Calculated properties

With r2SCAN meta-GGA, we obtain for Ni2Mg2GeSi (P4/nmm, #129) a density of 4.85 g/cm³, an energy above competing phases of 80 meV/atom, a cohesive energy of 3.91 eV/atom and a states at Fermi level of 0.52 per eV per atom.